According to PBE, BaSb$_2$ (C2/m) has a shortest interatomic distance involving Ba of 3.699 Å.